First-principles data

formula, symmetry, case, observed, theory, remark, result
BaZrTe₃, "Pnma, No. 62", -, -, DFT-r2SCAN, -, electronic permittivity by r2SCAN 14.74
ErNiGa₂(130), "Cmcm, No. 63", -, -, "learned potential, on a structure that it relaxed and DFT didn't", -, "adsorption energy of H by a learned potential, on a structure that it relaxed and DFT didn't -0.51 eV; adsorption energy of CO by a learned potential, on a structure that it relaxed and DFT didn't -1.46 eV; adsorption energy of H less that of CO by a learned potential, on a structure that it relaxed and DFT didn't 0.96 eV"
AlSn7O16, Immm, -, -, r2SCANh, -, volume 11.6 Å³/atom
SrSc₂O₄, "Cmcm, No. 63", -, -, r2SCANh, -, net moment 0.00 μB/atom
BaGe₇N₁₀(011), "Pc, No. 7", -, -, DFT-r2SCAN, may be polar, surface energy 1.54 J/m2
Ga2S3, P-3m1, (10-10) surface, -, r2SCAN+rVV10, perhaps lowered by a distortion, surface energy 0.34 J/m2
Co₁₃Ir₂, "P1̄, No. 2", selenium in an interstitial position, -, DFT-r2SCAN, with the framework broken, binding energy of one added Se atom -3.78 eV
Ag₃GeO₄(201̄), "C2, No. 5", -, -, DFT-r2SCAN, -, surface energy 0.56 J/m2
Cd3In2Se6, P3m1, -, -, r2SCAN+rVV10, -, density 5.64 g/cm³; energy above competing phases 71 meV/atom; cohesive energy 2.96 eV/atom; states at Fermi level 0.03 per eV per atom
VSCl, C2/m, -, -, HSE06+D3, -, energy of formation -1.45 eV/atom
YZrN₂, "R3̄m, No. 166", -, -, revTPSS, -, density 6.59 g/cm³; states at Fermi level 0.23 per eV per atom
tetragonal perovskite BaTiO₃(210), -, against: Si, BaTiO3 (P4mm): electron affinity = 3.82 eV, "HSE06, as a correction to r2SCAN+rVV10", -, ionisation energy by HSE06 5.97 eV; electron affinity by HSE06 2.66 eV